First-principles data

| crystal | system | theory | minimum S-W distance between adsorbate S and surface W [Å] | largest-magnitude change in S-C bond length on adsorption (signed) [Å] |
|---|---|---|---|---|
| thiophene adsorbed on W(110), with half a layer of O in threefold hollows (2×1) | coverage 0.88 per nm², intact | r2SCAN+rVV10 | 2.75 | 0.022 |